Relaxed structures from a DFT study of interstitial H in amorphous In-Si-Zn oxide (In:Si:Zn = 3:1:2)

They can include metastable forms and reference structures, such as a clean host or a free molecule. Learned potentials proposed many of the starting structures, and made any amorphous part.

A periodic cell (HIn30O85Si10Zn20, charge +1), relaxed in r2SCAN:
146
Lattice="12.1885 0 0 0 12.1885 0 0 0 12.1885" pbc="T T T"
O 6.376 5.863 0.004
O 12.107 1.366 0.106
In 3.251 9.181 0.248
Si 3.337 0.324 0.263
O 5.5 3.225 0.394
O 3.77 6.922 0.435
O 7.106 11.155 1.098
O 2.412 3.779 1.177
In 1.978 6.015 1.22
O 1.483 8.193 1.246
O 11.362 3.448 1.281
O 10.298 6.807 1.294
Zn 1.044 2.353 1.387
Zn 9.159 11.088 1.363
O 6.924 7.968 1.494
In 11.576 8.754 1.477
O 11.969 10.959 1.521
O 3.472 0.828 1.828
In 5.287 6.647 1.833
In 9.761 4.531 1.996
In 4.194 2.923 2.132
O 3.976 9.803 2.208
Zn 6.743 0.509 2.287
Zn 8.63 7.544 2.341
O 9.619 9.349 2.266
In 6.075 9.769 2.28
O 8.791 0.366 2.606
O 0.83 1.023 2.792
O 5.113 4.868 2.847
Si 0.379 11.644 2.861
O 5.901 2.045 2.962
O 8.586 2.976 2.969
O 8.256 5.604 3.088
O 1.547 5.8 3.225
In 2.165 8.699 3.19
O 3.762 7.214 3.288
O 1.704 10.79 3.283
In 6.798 3.867 3.549
In 3.659 11.598 3.475
Si 9.095 1.552 3.626
O 12.022 8.275 3.583
O 5.776 11.447 3.676
O 10.886 4.741 3.942
O 10.634 1.952 3.963
O 3.306 3.224 4.043
O 11.46 11.392 4.048
O 6.285 8.572 4.072
Zn 1.802 1.973 4.184
In 10.296 9.576 4.256
In 3.358 5.302 4.482
O 8.8 7.86 4.617
Si 11.104 3.288 4.749
In 0.284 6.45 4.74
Zn 4.607 8.086 4.863
O 8.159 10.249 4.906
O 3.016 0.692 4.998
O 8.32 1.204 5.041
In 9.206 5.818 5.007
O 3.131 9.398 5.025
O 0.462 3.049 5.106
Si 7.51 8.772 5.126
O 6.095 3.532 5.475
In 6.86 11.878 5.509
Zn 4.504 2.207 5.578
O 4.477 6.507 5.882
Zn 11.957 11.517 5.91
O 10.107 3.506 6.026
O 1.742 5.48 6
O 1.026 8.13 6.136
O 10.87 6.422 6.214
O 7.774 5.356 6.338
Si 2.162 9.287 6.348
O 10.79 9.806 6.26
O 5.256 0.555 6.49
O 6.866 8.471 6.6
O 1.423 10.738 6.627
Zn 2.671 0.174 6.801
O 3.509 3.353 6.829
Si 6.893 4.066 6.812
O 10.819 0.496 6.935
In 1.478 3.51 6.912
In 9.162 1.776 6.976
Zn 9.65 10.984 7.264
O 7.789 11.378 7.405
Zn 10.599 4.848 7.474
Zn 2.227 6.721 7.516
In 11.378 8.134 7.485
O 1.391 1.468 7.63
O 7.577 2.839 7.573
In 5.482 6.754 7.643
O 3.076 8.781 7.582
O 5.922 4.732 7.938
O 12.01 3.728 8.129
Zn 5.146 0.149 8.349
In 7.258 9.567 8.43
Zn 11.708 1.59 8.481
O 9.452 8.469 8.52
O 0.562 6.627 8.649
In 4.133 3.95 8.697
O 3.691 6.174 8.708
O 2.956 11.624 8.707
Zn 1.092 10.848 8.784
O 9.421 5.176 8.923
Zn 8.573 6.816 9.034
O 0.019 9.318 8.995
O 9.759 1.927 9.06
O 5.466 10.555 9.142
O 6.691 7.495 9.21
Zn 3.681 9.752 9.181
O 10.087 11.187 9.187
O 4.508 1.829 9.291
H 11.025 11.477 9.278
In 2.26 1.289 9.608
O 2.167 3.502 9.637
O 0.313 0.112 9.852
In 0.377 4.845 9.882
In 9.111 3.647 10.255
O 7.183 0.456 10.407
In 0.698 7.869 10.424
In 9.212 0.482 10.515
O 2.731 8.562 10.474
In 9.94 9.426 10.457
O 7.812 9.685 10.513
O 6.984 3.686 10.598
Zn 3.488 6.576 10.623
O 11.351 3.437 10.777
O 4.495 4.641 10.752
In 5.805 1.853 10.912
O 11.339 6.349 11.005
O 8.961 7.415 11.195
In 6.273 10.938 11.248
O 1.721 5.812 11.297
In 6.868 7.847 11.419
Zn 2.793 3.726 11.472
O 2.696 1.602 11.65
Si 5.915 4.464 11.565
O 11.637 9.078 11.619
O 9.977 11.245 11.816
Zn 12.047 11.647 11.826
O 4.873 0.205 11.896
O 9.494 2.118 11.878
Si 10.009 6.365 11.898
O 5.303 9.194 11.855
Si 11.057 2.57 12.112
O 9.271 4.924 12.095
O 2.495 11.172 12.172

A periodic cell (HIn30O85Si10Zn20, charge +1), relaxed in HSE06:
146
Lattice="12.1885 0 0 0 12.1885 0 0 0 12.1885" pbc="T T T"
O 12.103 1.395 0.098
In 3.265 9.168 0.246
Si 3.367 0.322 0.255
O 5.476 3.23 0.364
O 3.762 6.919 0.445
O 7.099 11.127 1.112
O 2.419 3.773 1.18
In 1.981 6.016 1.222
O 11.349 3.457 1.285
O 10.297 6.819 1.291
O 1.488 8.196 1.255
Zn 1.036 2.356 1.389
Zn 9.148 11.088 1.373
O 6.904 7.966 1.501
In 11.586 8.758 1.479
O 11.999 10.956 1.51
O 3.488 0.835 1.816
In 5.281 6.643 1.824
In 9.762 4.538 2.006
In 4.201 2.937 2.129
O 3.991 9.798 2.208
Zn 6.747 0.507 2.292
Zn 8.627 7.55 2.332
O 9.636 9.354 2.272
In 6.078 9.767 2.308
O 8.787 0.393 2.598
O 0.844 1.016 2.791
O 5.134 4.87 2.826
O 5.912 2.068 2.923
Si 0.4 11.636 2.855
O 8.593 2.993 3
O 8.276 5.609 3.093
O 1.549 5.825 3.223
In 2.19 8.702 3.177
O 3.775 7.207 3.287
O 1.728 10.79 3.272
In 3.666 11.617 3.449
In 6.798 3.87 3.544
Si 9.095 1.56 3.635
O 12.022 8.274 3.583
O 5.771 11.458 3.681
O 10.634 1.955 3.972
O 3.312 3.248 4.033
O 10.886 4.74 3.953
O 11.48 11.371 4.034
O 6.287 8.589 4.089
Zn 1.817 1.982 4.18
In 10.307 9.564 4.255
In 3.35 5.315 4.476
O 8.798 7.867 4.62
In 0.289 6.464 4.744
Si 11.11 3.29 4.752
Zn 4.61 8.076 4.869
O 8.157 10.253 4.904
O 3.03 0.692 4.985
O 8.332 1.191 5.047
In 9.211 5.832 5.004
O 3.101 9.355 5.028
O 0.466 3.046 5.104
Si 7.515 8.779 5.135
O 6.089 3.523 5.456
In 6.868 11.874 5.517
Zn 4.505 2.204 5.589
O 4.49 6.492 5.879
Zn 11.928 11.509 5.905
O 10.135 3.5 6.041
O 1.742 5.482 5.992
O 10.87 6.431 6.209
O 1 8.126 6.156
O 7.787 5.315 6.308
O 10.77 9.803 6.257
Si 2.139 9.279 6.351
O 5.269 0.544 6.485
O 6.877 8.463 6.604
O 1.41 10.735 6.614
Zn 2.643 0.175 6.785
O 3.488 3.328 6.847
Si 6.892 4.045 6.79
O 10.798 0.488 6.946
In 1.469 3.511 6.908
In 9.18 1.797 6.97
Zn 9.638 10.978 7.286
O 7.769 11.331 7.407
O 7.565 2.81 7.538
Zn 10.607 4.86 7.483
Zn 2.213 6.723 7.524
In 11.37 8.146 7.49
O 1.382 1.473 7.635
In 5.478 6.722 7.645
O 3.053 8.785 7.584
O 5.92 4.709 7.915
O 12.029 3.75 8.139
Zn 5.143 0.145 8.344
In 7.223 9.554 8.437
Zn 11.704 1.59 8.488
O 9.473 8.47 8.541
In 4.131 3.941 8.692
O 3.691 6.161 8.696
O 0.56 6.627 8.67
O 2.948 11.632 8.698
Zn 1.079 10.865 8.776
O 9.401 5.17 8.916
O 0.029 9.32 8.988
O 9.751 1.94 9.063
Zn 8.582 6.827 9.056
O 6.682 7.489 9.198
Zn 3.667 9.753 9.182
O 5.457 10.555 9.154
O 10.086 11.192 9.207
O 4.522 1.83 9.297
H 11.021 11.477 9.299
In 2.268 1.291 9.599
O 2.175 3.493 9.645
O 0.308 0.122 9.853
In 0.392 4.848 9.896
In 9.12 3.664 10.263
O 7.192 0.448 10.437
In 0.676 7.883 10.419
In 9.21 0.498 10.514
O 2.709 8.551 10.485
In 9.918 9.434 10.467
O 7.798 9.67 10.51
O 6.992 3.684 10.605
Zn 3.462 6.569 10.617
O 4.501 4.648 10.728
O 11.345 3.462 10.783
In 5.82 1.855 10.904
O 11.336 6.351 11.007
O 8.948 7.405 11.199
O 1.717 5.794 11.318
In 6.275 10.93 11.259
In 6.86 7.841 11.417
Zn 2.817 3.711 11.476
Si 5.91 4.466 11.55
O 2.709 1.58 11.633
O 11.6 9.053 11.621
O 5.3 9.18 11.821
O 9.963 11.262 11.818
Zn 12.009 11.682 11.83
O 4.907 0.221 11.905
O 9.496 2.132 11.868
Si 10.011 6.371 11.903
Si 11.05 2.594 12.111
O 9.28 4.93 12.109
O 6.364 5.866 12.174
O 2.558 11.157 12.168

A periodic cell (In30O85Si10Zn20), relaxed in r2SCAN:
145
Lattice="12.1885 0 0 0 12.1885 0 0 0 12.1885" pbc="T T T"
O 6.401 5.865 0.017
O 12.146 1.375 0.148
Si 3.395 0.337 0.277
In 3.278 9.185 0.256
O 5.531 3.229 0.399
O 3.799 6.924 0.448
O 7.133 11.15 1.109
O 2.438 3.786 1.192
In 2.005 6.022 1.23
O 11.371 3.444 1.291
O 10.31 6.796 1.293
O 1.51 8.196 1.254
Zn 1.063 2.375 1.413
Zn 9.173 11.094 1.352
O 6.952 7.96 1.511
In 11.598 8.766 1.468
O 12.037 10.953 1.505
O 3.508 0.829 1.849
In 5.311 6.649 1.85
In 9.78 4.542 1.995
In 4.222 2.924 2.139
O 3.984 9.796 2.234
Zn 6.765 0.508 2.281
Zn 8.66 7.545 2.345
O 9.646 9.349 2.259
In 6.087 9.766 2.271
O 8.816 0.37 2.606
O 0.859 1.026 2.804
O 5.133 4.868 2.857
Si 0.406 11.646 2.856
O 5.932 2.048 2.961
O 8.607 2.98 2.955
O 8.271 5.6 3.096
O 1.561 5.782 3.229
In 2.177 8.705 3.202
O 3.769 7.207 3.302
O 1.722 10.796 3.311
In 3.677 11.599 3.492
Si 9.117 1.56 3.619
In 6.822 3.868 3.557
O 12.041 8.277 3.579
O 5.79 11.45 3.671
O 10.909 4.751 3.935
O 10.655 1.965 3.959
O 11.467 11.394 4.024
O 3.329 3.216 4.051
O 6.283 8.567 4.074
Zn 1.821 1.971 4.204
In 10.294 9.585 4.253
In 3.377 5.295 4.499
O 8.805 7.854 4.61
Si 11.125 3.3 4.745
In 0.305 6.453 4.742
Zn 4.609 8.09 4.878
O 8.164 10.244 4.852
O 3.022 0.683 5.019
O 8.337 1.223 5.03
In 9.225 5.817 5.013
O 3.132 9.397 5.047
O 0.482 3.064 5.104
Si 7.517 8.774 5.118
O 6.096 3.537 5.473
In 6.882 11.883 5.494
Zn 4.512 2.202 5.599
O 4.506 6.505 5.892
Zn 11.956 11.505 5.89
O 10.122 3.527 6.015
O 1.765 5.484 6.005
O 1.022 8.13 6.136
O 10.888 6.42 6.21
O 7.779 5.351 6.325
O 10.781 9.815 6.251
Si 2.154 9.286 6.368
O 5.277 0.565 6.483
O 6.89 8.486 6.6
O 1.406 10.731 6.645
Zn 2.664 0.154 6.82
O 3.521 3.368 6.833
Si 6.903 4.063 6.809
O 10.852 0.521 6.896
In 1.487 3.501 6.929
In 9.192 1.788 6.965
Zn 9.704 11.021 7.338
O 7.788 11.378 7.35
Zn 10.623 4.852 7.488
Zn 2.247 6.718 7.529
In 11.371 8.141 7.475
O 1.407 1.468 7.637
O 7.586 2.828 7.555
O 3.073 8.769 7.592
In 5.514 6.765 7.653
O 5.942 4.733 7.94
O 12.035 3.752 8.135
Zn 5.176 0.132 8.337
In 7.338 9.588 8.441
Zn 11.722 1.464 8.518
O 9.46 8.42 8.498
In 4.157 3.954 8.704
O 3.719 6.174 8.714
O 0.59 6.617 8.656
O 2.963 11.615 8.698
Zn 0.952 10.913 8.815
O 9.42 5.151 8.921
O 9.802 1.953 9.026
O 0.039 9.288 8.991
Zn 8.59 6.798 9.077
O 5.496 10.549 9.148
O 6.709 7.497 9.218
Zn 3.671 9.779 9.175
O 9.995 11.15 9.183
O 4.551 1.828 9.291
In 2.315 1.289 9.619
O 2.207 3.502 9.645
O 0.43 0.201 9.925
In 0.409 4.833 9.888
In 9.149 3.622 10.259
In 9.29 0.426 10.43
O 7.235 0.46 10.421
In 0.724 7.857 10.422
In 10.008 9.49 10.397
O 2.761 8.559 10.484
O 7.829 9.649 10.547
O 7.013 3.695 10.602
Zn 3.517 6.58 10.63
O 11.392 3.429 10.792
O 4.524 4.649 10.76
In 5.858 1.853 10.909
O 11.369 6.321 11.014
O 8.983 7.386 11.178
In 6.315 10.941 11.243
O 1.756 5.806 11.308
In 6.9 7.854 11.43
Zn 2.828 3.725 11.484
Si 5.944 4.468 11.572
O 11.653 9.041 11.613
O 2.77 1.62 11.667
O 9.535 2.081 11.845
O 10.029 11.253 11.847
Zn 12.042 11.68 11.808
O 4.939 0.222 11.93
Si 10.03 6.354 11.891
O 5.339 9.211 11.912
Si 11.082 2.559 12.119
O 9.296 4.908 12.097
O 2.568 11.181 12.176

A periodic cell (HIn30O85Si10Zn20, net moment 1 μB), relaxed in r2SCAN:
146
Lattice="12.1885 0 0 0 12.1885 0 0 0 12.1885" pbc="T T T"
O 12.179 1.402 0.142
O 6.388 5.83 0.096
In 3.238 9.209 0.242
Si 3.354 0.345 0.253
O 5.467 3.212 0.434
O 3.771 6.932 0.466
O 7.153 11.187 1.053
O 2.395 3.795 1.199
In 1.975 6.019 1.222
Zn 9.228 11.124 1.246
O 11.341 3.445 1.262
O 10.274 6.789 1.29
O 1.487 8.207 1.257
Zn 0.979 2.437 1.497
In 11.577 8.769 1.496
O 11.932 10.997 1.483
O 6.903 7.962 1.569
O 3.472 0.852 1.814
In 5.271 6.628 1.879
In 9.785 4.605 1.994
Zn 6.774 0.559 2.196
In 4.164 2.922 2.19
O 3.977 9.808 2.216
In 6.081 9.804 2.234
O 9.614 9.385 2.261
Zn 8.638 7.586 2.364
O 8.857 0.414 2.495
O 0.853 1.021 2.812
O 8.572 3.028 2.761
Si 0.366 11.65 2.833
O 5.1 4.848 2.906
O 5.915 2.051 2.978
O 8.252 5.657 3.139
In 2.179 8.664 3.206
O 1.679 10.765 3.237
O 1.592 5.901 3.252
O 3.824 7.232 3.337
In 3.63 11.596 3.419
Si 9.116 1.645 3.475
In 6.829 3.867 3.557
O 11.996 8.283 3.598
O 5.776 11.511 3.583
O 10.64 2.063 3.867
O 10.874 4.82 3.939
O 11.447 11.409 4.023
O 3.241 3.203 4.084
O 6.307 8.764 4.159
Zn 1.74 1.867 4.348
In 10.31 9.625 4.267
In 3.396 5.299 4.561
Si 11.089 3.357 4.732
O 8.793 7.981 4.669
In 0.287 6.469 4.768
O 8.275 1.403 4.855
Zn 4.651 8.139 4.885
O 3.103 0.65 4.994
In 9.193 5.922 5.035
O 3.11 9.39 5.028
O 0.459 3.18 5.076
O 8.204 10.405 5.05
Si 7.534 8.928 5.214
In 6.796 12.1 5.34
O 6.113 3.597 5.491
H 0.819 0.825 5.598
Zn 4.482 2.271 5.612
O 4.548 6.561 5.905
Zn 12.04 11.606 5.895
O 10.076 3.514 5.998
O 1.759 5.534 6.024
O 10.876 6.431 6.233
O 1.008 8.162 6.18
O 10.8 9.889 6.276
O 7.786 5.442 6.38
Si 2.171 9.3 6.376
O 5.155 0.576 6.552
O 6.938 8.627 6.704
O 1.473 10.751 6.678
O 3.552 3.532 6.787
Si 6.896 4.155 6.837
Zn 3.011 0.112 6.893
O 10.822 0.524 6.932
In 9.06 1.749 6.922
In 1.511 3.531 6.915
Zn 9.57 11.12 7.151
O 7.791 12.133 7.194
Zn 10.578 4.801 7.462
In 11.35 8.175 7.486
O 1.55 1.476 7.558
O 7.576 2.934 7.602
Zn 2.229 6.751 7.554
O 3.119 8.774 7.583
In 5.465 6.842 7.706
O 5.928 4.818 7.963
O 12.031 3.715 8.11
Zn 6.029 0.302 8.301
Zn 11.732 1.564 8.47
O 9.463 8.271 8.536
In 7.501 9.492 8.606
In 4.163 3.985 8.717
O 3.689 6.202 8.742
O 0.565 6.665 8.669
Zn 0.994 10.914 8.78
O 2.908 11.546 8.794
O 9.452 5.083 8.949
O 9.756 1.908 8.996
O 9.233 10.876 9.012
Zn 8.543 6.677 9.122
O 12.071 9.384 9.064
Zn 3.792 9.83 9.128
O 5.673 10.544 9.069
O 4.578 1.892 9.227
O 6.706 7.468 9.283
In 2.362 1.288 9.555
O 2.187 3.523 9.617
O 0.356 0.243 9.833
In 0.372 4.84 9.874
O 7.096 0.494 10.222
In 9.199 0.385 10.298
In 9.101 3.562 10.262
In 0.708 7.884 10.429
In 10.017 9.438 10.377
O 2.745 8.588 10.464
O 6.976 3.669 10.657
Zn 3.492 6.6 10.652
O 11.367 3.407 10.757
O 4.504 4.67 10.795
O 7.832 9.566 10.779
In 5.722 1.859 10.933
O 11.371 6.308 11.027
O 8.949 7.307 11.165
In 6.293 10.921 11.211
O 1.738 5.798 11.306
Zn 2.774 3.732 11.478
In 6.874 7.812 11.508
O 2.817 1.633 11.593
Si 5.91 4.452 11.618
O 11.608 8.994 11.649
O 10.065 11.274 11.667
O 9.534 2.01 11.8
Zn 12.083 11.739 11.762
O 4.911 0.169 11.936
Si 10.017 6.32 11.882
O 5.295 9.213 11.912
Si 11.067 2.541 12.088
O 9.3 4.869 12.094
O 2.482 11.21 12.182

A periodic cell (HIn30O85Si10Zn20, net moment 1 μB), relaxed in HSE06:
146
Lattice="12.1885 0 0 0 12.1885 0 0 0 12.1885" pbc="T T T"
O 6.372 5.812 0.061
Si 3.323 0.334 0.234
O 12.126 1.365 0.162
In 3.229 9.199 0.227
O 5.447 3.191 0.402
O 3.744 6.921 0.462
O 7.121 11.168 1.036
O 11.363 3.473 1.206
O 2.392 3.758 1.212
In 1.964 5.997 1.215
O 1.484 8.202 1.249
Zn 9.192 11.101 1.243
O 10.288 6.771 1.277
Zn 0.977 2.403 1.48
O 6.878 7.968 1.543
In 11.581 8.752 1.486
O 11.94 10.971 1.516
O 3.463 0.855 1.784
In 5.257 6.637 1.85
In 9.818 4.605 1.999
Zn 6.773 0.558 2.183
In 4.173 2.943 2.169
O 9.609 9.375 2.225
O 3.993 9.821 2.181
Zn 8.624 7.577 2.331
In 6.089 9.804 2.266
O 8.847 0.434 2.458
O 8.585 3.04 2.747
O 0.855 1.005 2.832
O 5.917 2.07 2.937
O 5.131 4.862 2.863
Si 0.385 11.631 2.853
O 8.295 5.655 3.124
O 1.597 5.934 3.247
In 2.212 8.668 3.176
O 1.704 10.757 3.234
O 3.846 7.247 3.335
Si 9.12 1.651 3.45
In 3.643 11.619 3.38
In 6.834 3.871 3.525
O 11.952 8.282 3.579
O 5.781 11.524 3.577
O 10.646 2.057 3.835
O 10.91 4.783 3.946
O 11.467 11.389 4.037
O 3.293 3.266 4.076
O 6.297 8.766 4.164
In 10.285 9.61 4.231
Zn 1.825 1.932 4.267
In 3.397 5.357 4.515
O 8.778 7.978 4.645
Si 11.116 3.323 4.728
O 8.302 1.397 4.834
In 0.277 6.509 4.751
O 3.105 0.66 4.941
Zn 4.648 8.147 4.91
In 9.198 5.937 5.014
O 3.091 9.376 5.031
O 8.193 10.407 4.977
O 0.468 3.068 5.11
Si 7.537 8.937 5.196
In 6.837 12.103 5.316
O 6.139 3.584 5.461
Zn 4.493 2.294 5.589
O 4.543 6.562 5.919
Zn 11.951 11.469 5.902
O 10.126 3.473 6.006
O 1.759 5.577 6.007
O 10.87 6.419 6.228
O 0.95 8.2 6.161
O 10.71 9.831 6.261
O 7.825 5.408 6.373
Si 2.121 9.321 6.352
O 5.19 0.551 6.535
O 1.459 10.798 6.612
O 6.972 8.643 6.691
Zn 3.181 0.029 6.803
O 3.519 3.478 6.813
Si 6.932 4.115 6.805
In 9.149 1.717 6.903
In 1.499 3.633 6.884
O 10.914 0.514 6.958
H 0.77 1.087 7.236
Zn 9.616 11.139 7.209
O 7.84 12.141 7.159
O 1.647 1.483 7.353
Zn 10.545 4.793 7.446
O 7.637 2.901 7.541
In 11.33 8.177 7.479
Zn 2.255 6.796 7.552
O 3.034 8.798 7.582
In 5.5 6.774 7.7
O 5.945 4.755 7.931
O 12.05 3.747 8.131
Zn 6.102 0.257 8.273
O 9.486 8.268 8.571
In 7.49 9.451 8.605
In 4.162 3.98 8.704
O 3.71 6.193 8.731
O 0.579 6.706 8.679
Zn 0.959 10.996 8.728
O 2.901 11.565 8.72
O 9.653 1.909 9.048
O 9.486 5.06 8.99
O 12.059 9.456 9.02
O 5.678 10.524 9.043
O 9.182 10.869 9.039
Zn 11.614 1.943 9.056
Zn 8.582 6.667 9.142
Zn 3.782 9.833 9.105
O 4.561 1.893 9.213
O 6.729 7.433 9.258
In 2.43 1.29 9.514
O 2.174 3.473 9.552
O 0.426 0.395 9.76
In 0.381 4.897 9.884
O 7.048 0.477 10.233
In 9.122 0.364 10.326
In 9.004 3.571 10.283
In 0.683 7.987 10.372
In 9.976 9.442 10.394
O 2.711 8.581 10.458
O 6.93 3.646 10.634
Zn 3.461 6.59 10.645
O 11.453 3.301 10.693
O 4.481 4.648 10.773
O 7.812 9.541 10.782
In 5.665 1.833 10.929
O 11.407 6.327 11.037
O 8.954 7.287 11.174
In 6.257 10.883 11.202
O 1.771 5.662 11.32
Zn 2.737 3.729 11.457
In 6.858 7.79 11.489
O 2.8 1.621 11.571
Si 5.876 4.437 11.598
O 11.592 9.031 11.634
O 10.06 11.293 11.663
O 9.523 2.043 11.785
O 5.25 9.165 11.806
Zn 12.076 11.702 11.828
O 4.865 0.131 11.896
Si 10.04 6.313 11.875
Si 11.056 2.534 12.082
O 9.354 4.847 12.071
O 2.437 11.205 12.169

A periodic cell (HIn30O85Si10Zn20, charge -1), relaxed in r2SCAN:
146
Lattice="12.1885 0 0 0 12.1885 0 0 0 12.1885" pbc="T T T"
O 2.521 11.194 0.008
O 12.151 1.414 0.144
O 6.39 5.822 0.12
Si 3.38 0.333 0.274
In 3.247 9.2 0.257
O 5.424 3.208 0.418
O 3.788 6.939 0.485
O 7.159 11.195 1.036
O 2.392 3.815 1.197
In 1.98 6.034 1.227
O 11.324 3.467 1.255
O 10.251 6.77 1.291
O 1.498 8.218 1.268
Zn 9.223 11.113 1.261
O 11.993 10.974 1.446
Zn 0.964 2.461 1.489
In 11.584 8.767 1.505
O 6.909 7.961 1.576
O 3.538 0.822 1.832
In 5.276 6.631 1.913
In 9.75 4.612 1.988
Zn 6.787 0.563 2.191
In 4.158 2.91 2.21
O 3.983 9.796 2.238
In 6.087 9.806 2.227
O 9.628 9.383 2.255
Zn 8.638 7.591 2.385
O 8.874 0.424 2.484
O 0.893 1.011 2.749
O 8.571 3.024 2.758
Si 0.384 11.651 2.805
O 5.086 4.842 2.918
O 5.933 2.061 2.96
O 8.197 5.641 3.147
O 1.574 5.892 3.248
In 2.166 8.671 3.224
O 1.689 10.776 3.264
O 3.802 7.221 3.356
Si 9.14 1.651 3.468
In 3.661 11.581 3.458
In 6.825 3.865 3.568
O 12.007 8.278 3.595
O 5.816 11.506 3.563
O 10.662 2.09 3.852
O 10.81 4.858 3.916
O 11.422 11.411 3.956
O 3.213 3.192 4.075
O 6.281 8.737 4.151
In 10.323 9.635 4.274
Zn 1.742 1.821 4.354
In 3.386 5.276 4.57
O 8.777 7.955 4.617
Si 11.082 3.402 4.711
In 0.282 6.45 4.773
O 8.313 1.399 4.852
Zn 4.627 8.135 4.903
O 8.199 10.383 4.941
O 3.253 0.653 5.03
O 0.458 3.338 5.014
In 9.162 5.912 5.044
O 3.099 9.396 5.045
Si 7.533 8.919 5.173
In 6.854 12.082 5.325
H 0.833 0.93 5.433
O 6.118 3.581 5.503
Zn 4.506 2.215 5.67
Zn 12.098 11.859 5.768
O 4.578 6.542 5.903
O 10.066 3.522 5.982
O 1.777 5.554 6.035
O 10.863 6.418 6.23
O 0.993 8.156 6.17
O 10.752 9.811 6.278
O 7.757 5.446 6.404
Si 2.135 9.311 6.381
O 5.33 0.619 6.58
O 6.976 8.638 6.681
O 1.411 10.746 6.675
O 3.531 3.521 6.777
Zn 2.801 0.131 6.859
In 9.084 1.727 6.924
In 1.482 3.51 6.862
Si 6.893 4.132 6.853
O 10.83 0.523 6.971
Zn 9.683 11.094 7.201
O 7.895 12.052 7.171
Zn 10.577 4.797 7.459
In 11.347 8.159 7.492
O 7.606 2.923 7.606
Zn 2.224 6.767 7.558
O 3.082 8.776 7.588
O 1.534 1.521 7.675
In 5.484 6.807 7.704
O 5.912 4.774 7.981
O 12.037 3.734 8.106
Zn 6.149 0.219 8.273
Zn 11.747 1.567 8.493
O 9.458 8.256 8.557
In 7.534 9.477 8.591
In 4.104 4.004 8.718
O 3.688 6.21 8.738
O 0.558 6.666 8.667
Zn 0.961 10.91 8.773
O 2.881 11.548 8.773
O 9.425 5.067 8.93
O 9.761 1.904 9.013
O 9.264 10.862 9.049
Zn 8.539 6.665 9.135
O 12.061 9.365 9.083
Zn 3.78 9.847 9.111
O 5.691 10.515 9.063
O 4.5 1.956 9.277
O 6.702 7.457 9.278
In 2.37 1.281 9.601
O 2.164 3.562 9.696
O 0.34 0.213 9.87
In 0.377 4.841 9.883
O 7.102 0.489 10.177
In 9.219 0.377 10.311
In 9.09 3.556 10.253
In 0.72 7.867 10.441
In 10.021 9.419 10.399
O 2.766 8.601 10.466
O 6.964 3.673 10.667
Zn 3.495 6.614 10.655
O 11.348 3.411 10.753
O 4.497 4.715 10.803
O 7.829 9.553 10.776
In 5.734 1.864 10.897
O 11.33 6.284 11.004
O 8.925 7.294 11.171
In 6.299 10.916 11.198
O 1.702 5.912 11.308
Zn 2.821 3.699 11.508
In 6.863 7.806 11.516
O 2.785 1.615 11.648
Si 5.893 4.457 11.628
O 11.594 8.94 11.662
O 10.063 11.263 11.691
O 9.514 2.014 11.806
Zn 12.081 11.75 11.764
O 4.921 0.18 11.897
Si 9.996 6.305 11.881
O 5.307 9.221 11.938
Si 11.046 2.554 12.089
O 9.27 4.857 12.089
